First-principles data

crystal; space group; case; functional; remark; result; experimental value
LiSnBi; F-43m; -; PBEsol; -; "DOS near E_F (about ±0.2 eV) 0.359 states/eV per atom; mean Fermi velocity ⟨v_F⟩ 6.055 10⁵ m/s"; -
WTiS2Se2; P3m1, #156; at 6 GPa; r2SCAN+rVV10; -; DOS near E_F (about ±0.2 eV) 0.275 states/eV per atom; -
CuCo2GaO4; C2/m, #12; +1.6% biaxial strain in the (100) plane; PBE; -; DOS near E_F (about ±0.2 eV) 0.250 states/eV per atom; -
Fe2PtPd; Pmmm; -; PBE; -; "DOS near E_F (about ±0.2 eV) 0.682 states/eV per atom; mean Fermi velocity ⟨v_F⟩ 4.242 10⁵ m/s; DOS spin polarization near E_F -50.20 %; largest local magnetic moment (spin contribution) 2.944 μ_B"; -
TlAsSi2N4; I-4; at 4 GPa; PBEsol; -; DOS near E_F (about ±0.2 eV) 0.442 states/eV per atom; -
HfTi3VN5; R3m; -; r²SCAN; -; DOS near E_F (about ±0.2 eV) 0.483 states/eV per atom; -
FeCo4; I4/mmm, #139; +2% uniaxial strain along [100]; PBEsol; -; "DOS near E_F (about ±0.2 eV) 0.993 states/eV per atom; DOS spin polarization near E_F -61.53 %; largest local magnetic moment (spin contribution) 2.463 μ_B; strain-induced change in total energy 3.615 meV atom⁻¹; σ (uniaxial, tension positive) 5.213 GPa"; -
MnNiB2P2; Pm; -; LDA; -; "DOS near E_F (about ±0.2 eV) 0.520 states/eV per atom; DOS spin polarization near E_F -3.61 %; largest local magnetic moment (spin contribution) 1.404 μ_B"; -
gray tin (Sn); -; -0.8% uniaxial strain along [001]; LDA (VWN)+SOC; -; DOS near E_F (about ±0.2 eV) 0.104 states/eV per atom; -
TaOsInZn; P4mm; at 8 GPa; WC; -; "DOS near E_F (about ±0.2 eV) 0.637 states/eV per atom; mean Fermi velocity ⟨v_F⟩ 4.418 10⁵ m/s"; -
ZrTaC2; R-3m, #166; +2% uniaxial strain along [0001], other dimensions held; PBE; -; "DOS near E_F (about ±0.2 eV) 0.284 states/eV per atom; mean Fermi velocity ⟨v_F⟩ 7.337 10⁵ m/s"; -
Ge5Si2C; P3m1, #156; -; GFN1-xTB (tight binding); -; DOS near E_F (about ±0.2 eV) 0.160 states/eV per atom; -
L12 Pd3Fe; -; -; LDA; -; "DOS near E_F (about ±0.2 eV) 1.003 states/eV per atom; mean Fermi velocity ⟨v_F⟩ 2.740 10⁵ m/s; DOS spin polarization near E_F -46.87 %; largest local magnetic moment (spin contribution) 3.210 μ_B"; ordered moment = 2.7 μB (Cu3Au type, for Fe)
Co4Pt3Pd; Pmmm; at 4 GPa; PBEsol; -; "DOS near E_F (about ±0.2 eV) 1.106 states/eV per atom; DOS spin polarization near E_F -62.89 %; largest local magnetic moment (spin contribution) 1.806 μ_B"; -
ordered MgSnS0.5Te1.5; Pmmm, #47; -; PBEsol; -; DOS near E_F (about ±0.2 eV) 0.102 states/eV per atom; -
Hf2ZrCN2; I4/mmm, #139; -2.4% biaxial strain in the (001) plane; revPBE; -; DOS near E_F (about ±0.2 eV) 0.227 states/eV per atom; -
Heusler Ni2MnSn; Fm-3m, #225; -1.5% biaxial strain in the (111) plane; PBEsol; -; "DOS near E_F (about ±0.2 eV) 0.647 states/eV per atom; mean Fermi velocity ⟨v_F⟩ 4.404 10⁵ m/s; DOS spin polarization near E_F -28.84 %; largest local magnetic moment (spin contribution) 3.435 μ_B; strain-induced change in total energy 6.107 meV atom⁻¹; mean in-plane stress (negative in compression) -4.881 GPa"; -
Hf2ZrC2N; P3m1, #156; +2.4% biaxial strain in the (0001) plane, other dimensions held; SCAN; -; DOS near E_F (about ±0.2 eV) 0.166 states/eV per atom; -
HfVO4; R-3m, #166; -; vdW-DF-cx; -; "DOS near E_F (about ±0.2 eV) 0.495 states/eV per atom; DOS spin polarization near E_F 100 %; largest local magnetic moment (spin contribution) 1.076 μ_B"; -
Au4VO4; I-42m, #121; +3% uniaxial strain along [001]; LDA; -; DOS near E_F (about ±0.2 eV) 0.380 states/eV per atom; -
rock-salt YS; Fm-3m, #225; -; TPSS; -; "DOS near E_F (about ±0.2 eV) 0.450 states/eV per atom; mean Fermi velocity ⟨v_F⟩ 8.790 10⁵ m/s"; -
HfSi4C3Ge2; I-4m2; -; GFN1-xTB (tight binding); doubtful: it relaxed to a cell whose proportions differ from the given one's by over 8%; "DOS near E_F (about ±0.2 eV) 0.122 states/eV per atom; modulus of rigidity (Hill average) 45.58 GPa; VRH Young's modulus 122.4 GPa; elastic stiffness coefficient c11 216.2 GPa; elastic stiffness coefficient c12 101.1 GPa; elastic stiffness coefficient c13 101.8 GPa"; -
CoNiAu2Sn4; P2/m, #10; +1% biaxial strain in the (100) plane; LAK; -; DOS near E_F (about ±0.2 eV) 0.438 states/eV per atom; -
Cu; Im-3m, #229; -; PBE; -; "DOS near E_F (about ±0.2 eV) 0.315 states/eV per atom; mean Fermi velocity ⟨v_F⟩ 10.79 10⁵ m/s; ΔE (vs. I4/mmm phase) 2.57 meV atom⁻¹"; -